PBEsol predicts that Bi diffusion along the coincidence interface of Rh(111) with O-terminated α-quartz SiO2(0001) (13:4 lattice match, 13.9° rotation, strains of -1.5% and -1.5% in SiO2) (remark: the same calculation in r2SCAN missed its lab check; an idealized interface) has an energy of substitutional Bi above the most favourable Bi configuration there of 0.01 eV and an energy of the Bi_Rh–V_Rh pair relative to the most stable Bi state there of 0.00 eV.